DFT (r2SCAN) predicts that tetragonal MgPt$_{2}$Ni [P4/mmm] (spins antiparallel between neighbouring (100) planes) (remark: doubtful) has a cell volume per atom of 14 A^3/atom. vdW-DF-cx gives KOsOBr4 [C2/m] (-2.4% uniaxial strain along [001]) a density of states within about 0.2 eV of the Fermi energy of 0.896 states/eV per atom. hybrid DFT (HSE06) gives hexagonal ScHfNi$_{4}$Al$_{2}$ [P-6m2] a lowest optical phonon frequency at Γ (imaginary shown as negative) of 112.0 cm-1. SevenNet-0 (machine-learned potential) predicts that Ti6Fe5Al [Immm] (remark: without LO-TO splitting) has an ω$_{max}$(Γ) of 316 cm-1. hybrid DFT (HSE06) gives Ru2Sn3Pb [Fmm2] a lowest optical phonon frequency at Γ (imaginary shown as negative) of 77.05 cm-1. HSEsol predicts that β-SnS [Cmcm] has a calculated minimum direct band gap of 1.029 eV and a median optical excitation energy of 3.004 eV. Measurements on SnS (orthorhombic, Pnma) find a smallest direct gap of 1.3 eV (bulk). HSEsol gives trigonal Ti$_{6}$PdSn [P3] a calculated electronic band gap of 0.0 eV. DFT (PBEsol) predicts that monoclinic FeGe$_{4}$S$_{2}$Te$_{3}$ [Cm] has a cell volume per atom of 22 A^3/atom. PBEsol+SOC gives Pr2Zr2O5S2 [I4/mmm] a net magnetic moment μ of 0.4 μB/atom. DFT (PBEsol) gives UAs2O6 [P-3m1] (remark: without LO-TO splitting) an ω$_{max}$(Γ) of 648 cm-1. rVV10 predicts that triclinic YGaI$_{2}$Cl$_{2}$ [P-1] ((001) plane strained biaxially by +2%) has a directional harmonic mean hole mass ⟨1/m$_{h}$*⟩⁻¹ of 0.805 m₀, an energy relative to the unstrained structure of 1.897 meV/atom and an average of the two in-plane principal stresses (tension taken as positive) of 0.417 GPa. rev-vdW-DF2 gives monoclinic PtS$_{2}$F$_{2}$ [C2/m] (P = 4.5 GPa) a density of states within about 0.2 eV of the Fermi energy of 0.439 states/eV per atom.